DFT results

Formula; Symmetry; Case; Method; Remark; Surface energy γ [J/m²]
Mg2CdS2Se; Cmc21; (100) surface, 18.5 Å film; r2SCAN; -; 0.61
MgCuP; No. 216; (110) face, 10.2 Å thick film; optB88-vdW; doubtful: it includes the strain energy of another functional's geometry; 0.98
sodium tetraiodoaluminate (NaAlI₄); No. 82; (100) face, 14.3 Å thick film; r2SCAN; -; 0.03
AlB2-type ScB2; P6/mmm; (10-11) surface, 4.3 Å film; LDA; doubtful: it includes the strain energy of another functional's geometry; 2.84
CsC2N5; C2/c; (001) surface, 9.0 Å film; PBEsol; -; 0.06
Ta₁₀W; No. 12; (100) face, 5.8 Å thick film; PET-MAD-S 1.6 (machine-learned potential); -; 3.04
ZrTaRu; No. 107; (110) face, 11.3 Å thick film; r2SCAN; -; 2.33
InTeS; No. 63; (010) face, 13.8 Å thick film; mBEEF; doubtful: it includes the strain energy of another functional's geometry; 0.54